{"compound": "tetragonal (P42/nmc) HfO2 with La on 3.12% of the cation sites and H on 1.56% of the anion sites", "system": "stress-free, one quasi-random Hf31LaO63H cell", "method": "HSE06 on r²SCAN+rVV10 geometries", "remark": "not checked against measurements", "highest filled level relative to the polar Pca21 phase's (aligned at the anions) [eV]": 0.10, "lowest empty level relative to the polar Pca21 phase's (aligned at the anions) [eV]": 0.26}
{"compound": "the reaction SiI2N(C(CH3)(NCH3))(CH3)* → SiIN(C(CH3)(NCH3))(CH3)* + I* on Co/Si-terminated CoSi2(110)", "method": "r²SCAN+rVV10//rev-vdW-DF2", "remark": "not checked against measurements", "reaction energy (each species adsorbed separately) [eV]": -0.36}